Calculated properties

In2UBr4F2 (space group C2/m, #12); r2SCAN+rVV10; electron effective mass 30.00 electron masses
LaPdAuSn2 (space group I-4m2, #119); r2SCAN; calculated band gap 0.00 eV
Nb2FeAl3 (space group P63/mmc, #194); r2SCAN; bulk modulus 158 GPa
Ti4CuSnN2 (space group P-6m2, #187); r2SCAN; absorption of a small sphere in water (400 to 700 nm) 15 μm²/μm³; absorption of a small sphere in water (700 to 1350 nm) 5.5 μm²/μm³
ZrCu2P2 (space group Cmcm, #63); HSE06; calculated band gap 0.00 eV
MnTa2O6 (space group Pbcn, #60); r2SCAN+U; formation energy -2.99 eV per atom
La6SbAs3P2 (space group C2/m), 121Sb Mössbauer spectrum; r2SCAN+rVV10; isomer shift against InSb (Sb) 0.92 mm/s; quadrupole coupling (Sb) 0.29 mm/s; field gradient Vzz (Sb) -0.66 ×10²¹ V/m²; field gradient's asymmetry (Sb) 0.75
La3Au4Zn4 (space group Immm, #71); r2SCAN; nearest neighbours (Au–Zn) 2.66 Å; nearest neighbours (La–Au) 3.13 Å
FrAsP2O8 (space group P-3, #147); r2SCAN; distance to the next valence band 0.00 eV
BaTe2 (space group C2/c, #15); HSE06; calculated least direct gap 1.06 eV; calculated band gap with spin-orbit coupling 0.84 eV; calculated least direct gap with spin-orbit coupling 0.92 eV
RbLiTl2Se2 (space group Pmc21, #26); r2SCAN+rVV10; nearest neighbours (Li–Se) 2.49 Å; nearest neighbours (Tl–Se) 3.03 Å; nearest neighbours (Rb–Se) 3.34 Å
Hf6FeSn2 (space group P-62m, #189); r2SCAN; mean spins with what they induce (Fe) 0.88 μB
Cu5MnF12 (space group C2/m, #12); r2SCAN+U; hole mass (along a) 1.3 m_e; hole mass (along b) 2.6 m_e
Ca4Pd3Ge (space group Pmm2, #25); r2SCAN; unscreened plasma energy of free electrons 3.24 eV; least unscreened plasma energy over polarisations 1.60 eV; lowest plasmon 10.49 eV; plasmonic quality −ε1/ε2 at 633 nm 0.15; sunlight absorbed by an opaque piece 46 %; daylight through a 10 nm film 35 %
KNbS6 (space group Cc); r2SCAN; nearest neighbours (S–S) 2.05 Å; nearest neighbours (Nb–S) 2.49 Å; nearest neighbours (K–S) 3.28 Å
Ni8In2P (space group P4/mmm); r2SCAN; states at the Fermi level 0.52 per eV per atom
La3AgGa (space group Cmcm); r2SCAN; elastic constant (C44) 26.2 GPa; elastic constant (C55) 17.7 GPa; elastic constant (C66) 25.9 GPa
KCeZnSe3 (space group Cmcm, #63); r2SCAN+rVV10 shifted to the HSE06 gap; refractive index at long wavelengths 2.14; electronic permittivity 4.59; refractive index at 589 nm 2.21; birefringence at long wavelengths 0.103; birefringence at 589 nm 0.119; Abbe number 23
Ba2CrUS6 (space group C2/m); r2SCAN shifted to the HSE06 gap; refractive index at long wavelengths 2.77; electronic permittivity 7.67; refractive index at 589 nm 3.47; birefringence at long wavelengths 0.029; birefringence at 589 nm 0.105; onset of direct absorption at 1 per μm 2.05 eV
Mg3GaBi2 (space group C2/m, #12); r2SCAN+rVV10; mean Bader charge (Mg) 1.52 e; mean Bader charge (Ga) -0.98 e; mean Bader charge (Bi) -1.79 e
SrMgRh2Ga2 (space group P-3m1, #164); r2SCAN; mean Bader charge (Sr) 1.39 e; mean Bader charge (Mg) 1.59 e; mean Bader charge (Rh) -1.35 e; mean Bader charge (Ga) -0.14 e
Y2Pt9Ge (space group P4/mmm, #123); r2SCAN; nearest neighbours (Pt–Ge) 2.74 Å; nearest neighbours (Pt–Pt) 2.74 Å; nearest neighbours (Y–Pt) 2.88 Å
In2PaCl6 (space group P21/c); r2SCAN+rVV10; energy above hull 4 meV/atom; cohesive energy 3.94 eV/atom; density 4.10 g/cm³; formation energy with spin-orbit coupling -1.714 eV/atom
Mg2Cu3Zn (space group R-3m, #166); r2SCAN; plasma frequency 7.71 eV; rms Fermi velocity 9.61 ×10⁵ m/s; resistivity times mean free path 8.58 ×10⁻¹⁶ Ω m²; lowest plasma frequency 7.42 eV; highest plasma frequency 8.27 eV; resistivity times mean free path along best axis 7.58 ×10⁻¹⁶ Ω m²